Q: What does HSE give for a vacancy–Ti defect pair (VO–TiHf) in polar orthorhombic hafnium(IV) oxide (space group Pca21, #29) (charge -1, spin 1/2, on the O site with 4 Hf at a mean 2.18 Å, about C1 symmetry, nucleus: O with 1 Ti at 1.99 Å and 2 Hf at 2.06 to 2.10 Å, 1.99 Å from the atom with the most spin) (remark: the electron may be partly the host's own)?
A: The isotropic hyperfine interaction with the oxygen-17 nucleus is 4.56 MHz, the ¹⁷O anisotropic HFCC A_aniso (A∥ = A_iso + 2A_aniso) is -0.88 MHz, the ¹⁷O nuclear quadrupole coupling e²Qq/h is 1.64 MHz, the quadrupole asymmetry parameter is 0.53, the Voronoi atomic spin population ρ is -0.001 electrons and the net s-electron spin within the atom's projector augmented-wave sphere is -0.001 electrons.

Q: What does r2SCAN ΔSCF on r2SCAN+rVV10 geometries give for a C atom (bonded to 3 H and C; one of 9 alike) of intact adsorbed Al(tBu)3 on α-cristobalite SiO2(101) surface with 4.9 single silanol groups per nm² (surface concentration Γ = 0.61 nm⁻²) (remark: its lab check passed, but had no case like this)?
A: The BE(C 1s) relative to E_vac of the surface prior to adsorption (single-line experimental calibration) is 289.26 eV.